Computed values

MnAu6Ag2 (No. 12), biaxial ε_∥ = +2.4%, (100) plane | PBEsol | density of states within about 0.2 eV of the Fermi level 0.317 states/eV per atom | spin polarisation near the Fermi level -7.79 % | largest spin moment on one atom 4.088 μB | energy relative to the unstrained cell 11.00 meV/atom | mean in-plane stress, positive in tension 4.422 GPa
YSe5 (No. 63) | rev-vdW-DF2 | formation energy -0.68 eV per atom
Fe2Mg2OTe3 (No. 115), spiral magnetic structure, 90° turn angle | PBEsol | largest spin moment on one atom 2.768 μB | energy relative to the parallel start -94.18 meV per Fe atom
1T-PtS2 (P-3m1) | r2SCAN+D3(BJ) | computed smallest direct gap 1.032 eV